crystal & space group & theory & energy of mixing ΔE_mix (reference states: YWN3 and LaWN3, both in space group Cmcm) [meV per atom] \\
\hline
LaYW2N6 & Amm2 & optB88-vdW & 19.48 \\